crystal  space group  case  method  remark  result
Cu4TiTe4  I-42m  neutral Ti vacancy, 36-atom cell, from the pure elements  GGA-PBEsol  doubtful  E_f 2.9 eV
Cd2SnO4 (110) surface  Pbam  d_slab = 9.7 Å  DFT-LDA  -  E_vac − E_VBM 5.5 eV
Au4In5Sn3  Cm  Cd_In (site 3 of 5), sublattice concentration 1/15  GGA-PBEsol  -  density of states within about 0.4 eV of the Fermi energy 0.341 states/eV per atom
Hf2TiCN2  P-3m1  neutral N-on-C antisite, 24-atom cell, from the pure elements  r²SCAN  -  E_f -1.7 eV
MgLaPd2  R-3m  neutral V_Pd, calculated in a cell of 64 atoms  GGA-PBEsol  -  density of states within about 0.4 eV of the Fermi energy 0.480 states/eV per atom
CaIrB  C2/m  (100) surface, 10.5 Å film  HISS  -  calculated electronic band gap 0.0 eV
Rb2MgCl2Br2 (100) surface  I4/mmm  d_slab = 7.5 Å  GGA-PBEsol  -  conduction band minimum below the vacuum level 2.0 eV
TbB12 (001) surface  Fm-3m  d_slab = 7.4 Å  GGA-PBEsol  -  net magnetization 0.4 μB/atom
CaZrV2O8  I-4m2  -  SevenNet-l3i5 (machine-learned potential)  -  G_VRH 46.43 GPa; Hill-averaged Young's modulus 124.4 GPa; elastic constant C11 223.3 GPa; elastic constant C12 55.14 GPa; elastic constant C13 83.70 GPa; elastic constant C33 292.4 GPa
Ba2Cu2O3  P-1  -  HSE  -  a 4.067 Å; length of lattice vector b 5.676 Å; lattice constant c 6.952 Å; crystal density 5.002 g/cm^3; mean NN distance 2.000 Å; mean separation ⟨d⟩ between barium and its 3 closest neighbors 2.567 Å
TiRh6Al5  Cmmm  (010) surface, 6.3 Å film  HSE  doubtful  density of states within about 0.2 eV of the Fermi energy 0.541 states/eV per atom
trirutile-type Li2TiF6  -  O_F (site 1 of 2), 8.33% O-doped  AM05  -  net spin magnetization integrated over the cell 1 μ_B; maximum local spin moment 0.760 μ_B